Simulation summary

formula  symmetry  system  theory  result
cubic BN  F-43m  H–vacancy complex (H_i–V_N), charge +1, spin 1/2, about C3v symmetry, nucleus: B with 4 N at 1.55 to 1.59 Å, 4.3 Å from the atom with the most spin, mean of 3 alike  r2SCAN on HSE06 geometries  quadrupole coupling eQVzz/h of ¹¹B 0.49 MHz; net spin on the atom (in its Voronoi cell) 0.008 electrons
zinc-blende SiC  -  B–Al complex (B_C–Al_Si), 3C polytype, charge -1, spin 1/2, about C3v symmetry, nucleus: B with 3 Si at 1.91 Å and 1 Al at 2.13 Å, part of the defect and with the most spin  HSE  quadrupole coupling eQVzz/h of ¹¹B 2.35 MHz; field-gradient asymmetry η 0.00; net spin on the atom (in its Voronoi cell) 0.476 electrons; net s spin on the atom (in its PAW sphere) 0.015 electrons; net p spin on the atom (in its PAW sphere) 0.253 electrons
AlN  -  Li–B complex (Li_Al–B_Al), charge 0, spin 1, about C1 symmetry, nucleus: B with 4 N at 1.61 to 1.66 Å, part of the defect, 1.61 Å from the atom with the most spin  HSE  quadrupole coupling eQVzz/h of ¹¹B 0.28 MHz; field-gradient asymmetry η 0.65; net spin on the atom (in its Voronoi cell) -0.013 electrons; net s spin on the atom (in its PAW sphere) -0.005 electrons; net p spin on the atom (in its PAW sphere) -0.014 electrons